Computed values

Crystal & Space group & Case & Method & Remark & Specific surface energy [J/m^2] & experimental value \\
\hline
orthorhombic tridymite (SiO2) & C2221 & (110) surface, 4.4 Å film & DFT-PBE & - & 0.5 & SiO2 (amorphous): mean surface energy = 0.26 J/m² (siloxane (Si-O-Si) surface) \\
hcp Cu & - & (11-20) surface plane, 5.1 Å film & SevenNet-l3i5 (machine-learned potential) & - & 1.6 & Cu (fcc, Fm-3m): mean surface energy = 1.7 J/m² \\
AlSb & F-43m & (110) surface, 15.4 Å film & SevenNet-0 (machine-learned potential) & - & 0.5 & - \\
Cd3SSeTe & Cm, No. 8 & (010) surface plane, 4.3 Å film & PET-MAD-S 1.6 (machine-learned potential) & - & 0.3 & - \\
SnCdPt2 & P-6m2, No. 187 & (11-20) surface plane, 4.1 Å film & DFT (LDA) & - & 1.4 & - \\
B33 NiZr & Cmcm, No. 63 & (001) surface plane, 6.0 Å film & DFT (r2SCAN) & doubtful: it includes the strain energy of another functional's geometry & 2.1 & - \\
Pt2GeSi & Pmn21, No. 31 & (010) surface plane, 11.6 Å film & AM05 & doubtful: it includes the strain energy of another functional's geometry & 1.4 & - \\
half-Heusler PtMgSb & - & (110) surface plane, 11.2 Å film & DFT-PBE & - & 0.8 & - \\
NiFeSi2 & P21, No. 4 & (100) surface plane, 8.9 Å film & PET-OMat-S (machine-learned potential) & - & 1.6 & - \\
BiCuSeO & P4/nmm & (100) surface, 5.8 Å film & DFT (LDA) & doubtful: it includes the strain energy of another functional's geometry & 0.7 & - \\
Ni3Co & I4/mmm, No. 139 & (100) surface plane, 5.2 Å film & PET-OMat-S (machine-learned potential) & - & 2.5 & - \\
TiHfN2 & Pmmn, No. 59 & (001) surface plane, 15.8 Å film & r²SCAN+D3(BJ)-ATM & - & 2.8 & - \\
NbTaLi2O6 & Amm2, No. 38 & (010) surface plane, 13.1 Å film & MACE-MPA-0 (machine-learned potential) & - & 0.3 & - \\
KO3Br & R3m, No. 160 & (11-20) surface plane, 11.8 Å film & DFT (r2SCAN) & - & 0.2 & - \\
wurtzite ZnSe & - & (11-20) surface plane, 4.0 Å film & PET-OMat-S (machine-learned potential) & - & 0.2 & ZnSe (F-43m): surface energy = 0.6 J/m² ((110) face, fracture energy, fracture experiments) \\
VAlO4 & I-4m2, No. 119 & (100) surface plane, 7.4 Å film & PET-OMat-S (machine-learned potential) & - & 0.3 & - \\
CaSrSi & Pnma, No. 62 & (010) surface plane, 4.9 Å film & DFT (r2SCAN) & doubtful: it includes the strain energy of another functional's geometry & 0.6 & - \\
L12 Co3Nb & Pm-3m, No. 221 & (111) surface plane, 12.4 Å film & DFT-PBE & doubtful: it includes the strain energy of another functional's geometry & 2.6 & - \\
epsilon-CoSi & - & (001) surface plane, 11.0 Å film & PET-OMAD-S+D3(BJ) (machine-learned potential) & - & 3.1 & - \\
PdSe2 & Pa-3 & (010) surface, 6.3 Å film & DFT (LDA) & doubtful: it includes the strain energy of another functional's geometry & 0.6 & - \\
NbTiGe2 & Cmmm, No. 65 & (010) surface plane, 9.4 Å film & DFT-PBE & doubtful: it includes the strain energy of another functional's geometry & 1.0 & - \\
Al3Ru2 & I4/mmm, No. 139 & (001) surface plane, 7.1 Å film & DFT (LDA) & - & 1.5 & - \\
Co3LiNa2O6 & C2/m, No. 12 & (100) surface plane, 18.9 Å film & LDA+U & doubtful: it includes the strain energy of another functional's geometry & 1.3 & - \\
Al2PAs & R3m, No. 160 & (11-20) surface plane, 5.9 Å film & PBEsol+D3(BJ) & doubtful: it includes the strain energy of another functional's geometry & 1.2 & - \\
wolframite-type TaInO4 & - & (001) surface plane, 7.8 Å film & r²SCAN+rVV10 & - & 1.8 & - \\
Ga2LiNaTe4 & I-4, No. 82 & (100) surface plane, 13.5 Å film & DFT-PBEsol & - & 0.3 & - \\
ε-TaN & P-62m, No. 189 & (10-10) surface plane, 16.4 Å film & AM05 & doubtful: it includes the strain energy of another functional's geometry & 3.1 & - \\
AlMnVB2 & Amm2, No. 38 & (010) surface plane, 4.4 Å film & SevenNet-0 (machine-learned potential) & - & 2.9 & - \\
Co & Fm-3m, No. 225 & (111) surface plane, 12.2 Å film & SevenNet-l3i5 (machine-learned potential) & - & 1.9 & Co (Fm-3m): mean surface energy = 2.282 J/m² (high temperature, near melting point) \\
MoTiN & I-4m2, No. 119 & (100) surface plane, 8.4 Å film & MACE-MPA-0 (machine-learned potential) & - & 2.0 & - \\
CuPt-ordered In2PAs & R3m & (11-20) surface, 6.3 Å film & PW91 & doubtful: it includes the strain energy of another functional's geometry & 0.5 & - \\
CSi2 & Imma, No. 74 & (110) surface plane, 5.1 Å film & DFT-PBE & doubtful: it includes the strain energy of another functional's geometry & 1.0 & - \\